unsupported (101) nanosheet comprising 8 cationic layers of orthorhombic Pca21-HfO₂, polar along c, F⁻ addition (positive face) paired with O-to-F exchange (negative face), 1 of each per cell, in-plane area 36 Å² / PBEsol on r2SCAN+rVV10 geometries (remark: not checked against measurements; the bare film is only metastable) / ΔE per added surface charge pair vs. the bare slab (HF consumed, H₂O released, ΔE < 0 is favorable) -4.094 eV
unsupported (011) nanosheet comprising 8 cationic layers of orthorhombic Pca21-Hf₀.₅Zr₀.₅O₂, polar along c, Hf and Zr alternating plane by plane, 1 O²⁻ added at the positive end and 1 O²⁻ removed at the negative end of the polarization, per 37 Å² cell / r2SCAN on r2SCAN+rVV10 geometries (remark: not checked against measurements; includes the effect of the field from its faces' net charge; the bare film is only metastable; it may have no barrier to the lower form; only metastable) / surface charge-pair formation energy E_f with respect to the clean film (per pair, negative when favoured) 0.063 eV